DFT results

| Formula | System | Functional | Remark | Result |
|---|---|---|---|---|
| isolated slab with 2 metal-atom layers built from bulk P42/nmc ZrO2 in the (110) orientation | 2 oxygen per 26 Å² of each face exchanged for 2 fluorine apiece, indices for lattice parameters 3.6, 3.6 and 5.2 Å | r²SCAN+rVV10 | not checked against measurements; the film left that phase as it relaxed, and what it became depends on the search | mean bond length of F bound to 2 cations (at the surface) 2.12 Å; mean Bader charge of F bound to 2 cations (at the surface) -0.75 e; mean bond length of O bound to 3 cations (at the surface) 2.08 Å; mean Bader charge of O bound to 3 cations (at the surface) -1.29 e |
| isolated slab with 8 metal-atom layers built from bulk ferroelectric Pca21 Hf0.5Zr0.5O2 in the (101) orientation | polarization along c, alternating Hf and Zr planes, 1 F⁻ adsorbed on the positive surface and as many O replaced by F on the negative surface per 37 Å² cell | r²SCAN+rVV10 | not checked against measurements | mean bond length of F bound to 2 cations (at the polarization's positive face) 2.25 Å; mean Bader charge of F bound to 2 cations (at the polarization's positive face) -0.77 e; mean bond length of O bound to 2 cations (at the polarization's positive face) 2.02 Å; mean Bader charge of O bound to 2 cations (at the polarization's positive face) -1.26 e; mean bond length of O bound to 3 cations (at the polarization's positive face) 2.16 Å; mean Bader charge of O bound to 3 cations (at the polarization's positive face) -1.32 e |
| isolated slab with 6 metal-atom layers built from bulk P42/nmc HfO2 in the (001) orientation | planes indexed using lattice constants 3.6, 3.6, 5.2 Å, after adsorption of 2 HF on each face of the 25 Å² cell | r²SCAN+rVV10 | not checked against measurements; it may have no barrier to the lower form; only metastable | mean bond length of F bound to 2 cations (at the surface) 2.11 Å; mean Bader charge of F bound to 2 cations (at the surface) -0.77 e; mean bond length of O bound to 2 cations (at the surface) 1.98 Å; mean Bader charge of O bound to 2 cations (at the surface) -1.23 e; mean bond length of OH bound to 2 cations (at the surface) 2.12 Å; mean Bader charge of OH bound to 2 cations (at the surface) -0.64 e |
| a free-standing (10-10) film of 6 cation layers cut from wurtzite (P63mc) ZnO | 2×1 cell, with 1 × (O replaced by 2 F) on each face per 34 Å² cell | r²SCAN+rVV10 | not checked against measurements | mean bond length of F bound to 2 cations (at the surface) 1.98 Å; mean Bader charge of F bound to 2 cations (at the surface) -0.73 e; mean bond length of F bound to 3 cations (at the surface) 2.05 Å; mean Bader charge of F bound to 3 cations (at the surface) -0.78 e; mean bond length of O bound to 3 cations (at the surface) 1.88 Å; mean Bader charge of O bound to 3 cations (at the surface) -1.22 e |
| 8-cation-layer free-standing (100) slab of NaCl-type MgO (Fm-3m) | 2×2 supercell, 4 HF adsorbed on each surface per 35 Å² cell | r²SCAN+rVV10 | not checked against measurements; it may have no barrier to the lower form; sensitive to the arrangement of H; only metastable | mean bond length of F bound to 2 cations (at the face with the lower vacuum level) 1.97 Å; mean Bader charge of F bound to 2 cations (at the face with the lower vacuum level) -0.86 e; mean bond length of F bound to 4 cations (at the face with the lower vacuum level) 2.10 Å; mean Bader charge of F bound to 4 cations (at the face with the lower vacuum level) -0.90 e; mean bond length of F bound to 5 cations (at the face with the lower vacuum level) 2.14 Å; mean Bader charge of F bound to 5 cations (at the face with the lower vacuum level) -0.91 e |
| freestanding (11-20)-oriented α-Al2O3 (corundum structure, R-3c) film 6 cation layers thick | 1 oxygen per 36 Å² of each face exchanged for 2 fluorine apiece, indices for lattice parameters 4.8, 4.8 and 13.0 Å | r²SCAN+rVV10 | not checked against measurements | mean bond length of F bound to 2 cations (at the surface) 1.83 Å; mean Bader charge of F bound to 2 cations (at the surface) -0.88 e; mean bond length of O bound to 3 cations (at the surface) 1.84 Å; mean Bader charge of O bound to 3 cations (at the surface) -1.64 e; mean bond length of O bound to 4 cations (at the surface) 1.93 Å; mean Bader charge of O bound to 4 cations (at the surface) -1.67 e |
| (0001)-cut slab of B4 (wurtzite, P63mc) GaN with 4 cationic layers and vacuum on both sides | cell: 2×2, cell area: 35 Å², adsorbates per cell: 3 × (F⁻ on positive face + H⁺ on negative face) | r²SCAN+rVV10 | not checked against measurements | mean bond length of F bound to 2 cations (at the polarization's positive face) 2.10 Å; mean Bader charge of F bound to 2 cations (at the polarization's positive face) -0.77 e; mean bond length of N bound to 4 cations (at the polarization's positive face) 1.95 Å; mean Bader charge of N bound to 4 cations (at the polarization's positive face) -1.58 e |